Computed values

compound & space group & theory & remark & net magnetic moment μ [μB/atom] \\
\hline
Sn(NH₃)₂Br₂ & Imm2 & r2SCAN+rVV10 & - & 0.00 \\
TiNb₄In & Cmmm & DFT-PBEsol & - & 0.00 \\
TiTcSi4 & Cmmm & DFT (r2SCAN) & - & 0.00 \\
Tl₂GeF₆ & R3 & DFT (r2SCAN) & - & 0.00 \\
Zn₈BN & P3m1 & DFT-PBEsol & - & 0.00 \\
PdBeSi₃ & P4̄m2 & DFT (r2SCAN) & - & 0.00 \\
Li₆PbSi & P4/mmm & DFT (r2SCAN) & - & 0.00 \\
RbBaBr₃ & R3c & r2SCAN+rVV10 & - & 0.00 \\
Tl3CuO2 & C2/c & DFT (r2SCAN) & - & 0.00 \\
KTeSe & I4̄2d & r2SCAN+rVV10 & - & 0.00 \\
Tm₂PtO₂Se₂Cl₂ & P3̄m1 & vdW-DF-cx & 4f moments left out & 0.00 \\
K₃Ag₃Sb₂ & R3̄m & r2SCAN+rVV10 & - & 0.00 \\
SrRu2O6 & P-31m & DFT (r2SCAN) & - & 0.00 \\
Hf₃W₂ReGe₃ & Amm2 & DFT (r2SCAN) & - & 0.00 \\
K2MgH4 & I4/mmm & HSE06+D3 & - & 0.00 \\
Ti₃Nb₂Tc & Cmmm & DFT (r2SCAN) & - & 0.00 \\
Ra₂AcTaO₆ & R3̄ & DFT (r2SCAN) & - & 0.00 \\
Hf₂SnN₄ & Fd3̄m & hybrid DFT (HSE06) & - & 0.00 \\
CdZnOF2 & Cc & rev-vdW-DF2 & - & 0.00 \\
monazite-type LaAsO₄ & - & DFT (r2SCAN) & - & 0.00 \\
CsCaSb & P4/nmm & r2SCAN+rVV10 & - & 0.00 \\
RbFeSe₂ & I4̄2d & r2SCAN+rVV10 & - & 0.00 \\
Cs₂AgAuS₂ & C2/m & r2SCAN+rVV10 & - & 0.00 \\
NaSbS2 & R-3m & optB86b-vdW & - & 0.00 \\